Calculated properties

[DFT-r2SCAN] Ga₂Ni₃PtY₂ [No. 156]: EFG tensor eigenvalue V_zz for Pt = 9.53 ×10²¹ V/m², EFG asymmetry parameter η at the Pt site = 0.00
[DFT-r2SCAN] Sr3Y2Ge3O12 [Ia-3d], at 300 K: phonon frequency below which 50% of the heat is carried for a grain size of 100 nm = 73 cm^-1, phonon frequency below which 90% of the heat is carried for a grain size of 100 nm = 176 cm^-1
[r2SCAN with spin–orbit coupling] CoNi2Pt6 [P-1]: magnetocrystalline anisotropy constant = 0.98 MJ/m³, magnetocrystalline anisotropy (MCA) = 0.26 meV per magnetic atom, μ₀H_a = 4.3 T, κ (magnetic hardness) = 1.94, theoretical (BH)_max = 65 kJ/m³
[DFT-r2SCAN] Cr₅Ga [No. 65]: energy above the convex hull = 18 meV/atom
[DFT-HSE06] ordered GeTe₀.₇₅Se₀.₂₅ [No. 160], vacancy on the selenium sublattice: (+2/0) thermodynamic transition level above the valence band edge = 0.10 eV, (+2/0) thermodynamic transition level below the conduction band edge = 0.39 eV
[DFT-r2SCAN] CuIrSi₂Sr [No. 119]: EFG tensor eigenvalue V_zz for Ir = -13.7 ×10²¹ V/m², EFG asymmetry parameter η at the Ir site = 0.00
[DFT-HSE06] Ca₅PSb₂ [No. 62]: calculated VBM–CBM gap = 0.81 eV
[r2SCAN with HSE06 band edges] AgBaFS [No. 129], nickel at the silver position (remark: further charges may be stable): (+2/+1) thermodynamic transition level above the valence band edge = 0.20 eV
[r2SCAN with spin–orbit coupling] dodecacalcium hepta-aluminate [No. 82], hole-type charge carriers (remark: The holes are so heavy that they may hop rather than move in bands, which the calculation assumes): Seebeck coefficient α for a doping density of 1e+21/cm³ at 300 K = 113 μV K⁻¹
[DFT-r2SCAN] Al₃Au₄Y [No. 123]: EFG tensor eigenvalue V_zz for Au = -8.64 ×10²¹ V/m², EFG asymmetry parameter η at the Au site = 0.32, abs(C_Q) for Au = 114 MHz, Au NQR frequency ν_NQR (highest line) = 58.1 MHz
[DFT-r2SCAN] skutterudite CeFe₄P₁₂, at T = 300 K: phonon frequency below which 50% of the heat is carried for a grain size of 100 nm = 177 cm^-1, phonon frequency below which 90% of the heat is carried for a grain size of 100 nm = 296 cm^-1
[r2SCAN with spin–orbit coupling] monoclinic ferric niobate [No. 13]: orbital moment μ_L of Fe for spins parallel to [−0.28 0 1] = 0.015 Bohr magnetons, orbital magnetic moment of iron with spins along the b axis = 0.015 Bohr magnetons